Computed values

At the r2SCAN+rVV10 level, PhSH adsorbed on Co(0001), with a full layer of H in fcc hollows (associative (non-dissociative) adsorption at 1.19 nm⁻²) shows a shortest nonbonded S···Co distance between adsorbate S and surface Co of 3.73 Å.